First-principles data

* Co3Rh3Al2 [P4/mmm, no. 123]: r2SCAN theoretical density 8.93 g/cm3, atomisation energy per atom 5.28 eV atom⁻¹, Fermi-level density of states 0.53 per eV per atom
* CaMg2MoO6 [R3]: r2SCAN theoretical electronic band gap 2.85 eV
* TlSeIO7 [P-1]: a learned potential, on a structure that the potential relaxed and DFT didn't equilibrium volume V0 from ML force field relaxation only (no DFT relaxation) 15.77 A^3/atom, formation energy from a machine-learning potential on its own relaxed structure without DFT relaxation -0.595 eV atom⁻¹, energy relative to competing phases from a machine-learning potential, on a geometry optimized with the potential but not with DFT 17 meV/atom
* Ti6Mo2N7 [P4/mmm, no. 123]: r2SCAN volume 10.0 A^3/atom
* YSnI5 [C2/m, no. 12], (001) facet: r2SCAN valence band maximum below the vacuum level 6.18 eV
* YAu3Zn2 [Cmmm, no. 65]: r2SCAN modulus of rigidity 37 GPa, Young's modulus 100 GPa
* Sc2ZrIrPt2Sb3 [Imm2]: HSE06 theoretical minimum vertical gap between the valence and conduction bands 1.59 eV, theoretical band-gap energy (incl. SOC) 1.15 eV, theoretical density 9.88 g/cm3, energy above the convex hull of competing phases 16 meV/atom
* ThZrBi [I4/mmm, no. 139], (107) facet: PBEsol workfunction 3.38 eV
* CaYO2 [P4/mmm, no. 123]: r²SCAN+rVV10 magnetization M 0.00 μB/atom
* Mg3BeTe4 [Pmn21, no. 31]: HSE06 theoretical minimum vertical gap between the valence and conduction bands 3.34 eV, theoretical band-gap energy (incl. SOC) 3.06 eV
* LiHf2S4 [Fd-3m, no. 227], (310) facet: r²SCAN+rVV10 workfunction 4.22 eV
* CaSi2Se5 [Cmce, no. 64]: HSEsol theoretical electronic band gap 2.71 eV
* KTeOF3 [Pm, no. 6]: HSEsol theoretical minimum vertical gap between the valence and conduction bands 5.54 eV, theoretical band-gap energy (incl. SOC) 5.03 eV, theoretical density 3.64 g/cm3, energy above the convex hull of competing phases 79 meV/atom
* EuSc22HfTe12S24 [Pmm2, no. 25]: r²SCAN+rVV10 ΔHf -1.91 eV atom⁻¹
* Sr4Ru7Sb8 [Pmma, no. 51]: r2SCAN theoretical electronic band gap 0.00 eV
* Ni2Cu3Zn4Sn [R3m]: HSE06 volume 13.3 A^3/atom